With r2SCAN+rVV10, we obtain for Sn3MgO4 in P4mm (remark: without LO-TO splitting) a maximum zone-center phonon frequency (no LO-TO splitting) of 660 cm^-1.
Calculations on CoTi2Si in F-43m with RPBE yield a magnetization M of 0.8 μ_B/atom.